DFT results

Si₂AsNO in P2₁ | LDA (remark: doubtful: the cell and its end members may not have kept one structure) | formation energy referenced to the Cmc21 phases of Si₂N₂O and Si₂As₂O 153.9 meV per atom